Task: estimate the HSE06 result for the (001) surface of Sc3Mo4 intermetallic [I4/mmm, #139] (d_slab = 12.6 Å).
Answer: DOS near E_F (about ±0.2 eV) 0.672 states/eV per atom

Task: estimate the r2SCAN result for the (11-20) surface of titanium gallium aluminum nitride (Ti4GaAlN2) [P-6m2, #187] (d_slab = 4.5 Å).
Answer: DOS near E_F (about ±0.2 eV) 0.482 states/eV per atom

Q: What does HSE06 give for the (110) surface of MoPt2Cu intermetallic [P4/mmm, #123] (d_slab = 5.8 Å)?
A: The DOS near E_F (about ±0.2 eV) is 0.426 states/eV per atom.

Task: estimate the HSE06 result for the (100) surface of TaRuRhGa intermetallic [I-4m2, #119] (d_slab = 6.2 Å).
Answer: DOS near E_F (about ±0.2 eV) 0.645 states/eV per atom

Task: estimate the PBEsol result for FePt4Zn intermetallic [P4/mmm, #123].
Answer: DOS near E_F (about ±0.2 eV) 0.580 states/eV per atom, spin polarization near the Fermi level -14.57 % and largest on-site spin moment 2.969 Bohr magnetons

Task: estimate the r2SCAN result for the (110) surface of rocksalt NpSe (d_slab = 10.1 Å) (remark: doubtful: the cell isn't fully relaxed).
Answer: DOS near E_F (about ±0.2 eV) 0.540 states/eV per atom, spin polarization near the Fermi level 55.61 % and largest on-site spin moment 3.972 Bohr magnetons

Q: What does PBEsol give for the (10-10) surface of Hf2Ni4ZnAl [P-3m1] (10.5 Å film)?
A: The DOS near E_F (about ±0.2 eV) is 0.578 states/eV per atom.

Task: estimate the r2SCAN result for the (110) surface of Ag4CuIn [P4/mmm] (8.4 Å film).
Answer: DOS near E_F (about ±0.2 eV) 0.367 states/eV per atom

Q: What does HSE06 give for calcium nickel silicide (CaNiSi3) [I4mm, #107]?
A: The DOS near E_F (about ±0.2 eV) is 0.241 states/eV per atom.

Q: What does r2SCAN give for the (100) surface of tantalum titanium carbide (Ta3TiC4) [I4/mmm, #139] (d_slab = 11.0 Å)?
A: The DOS near E_F (about ±0.2 eV) is 0.391 states/eV per atom.

Task: estimate the HISS result for zirconium nickel silicide (ZrNiSi2) [Cmcm, #63].
Answer: DOS near E_F (about ±0.2 eV) 0.148 states/eV per atom

Q: What does HSE06 give for the (110) surface of CsCl-type VTc (d_slab = 8.5 Å)?
A: The DOS near E_F (about ±0.2 eV) is 0.515 states/eV per atom.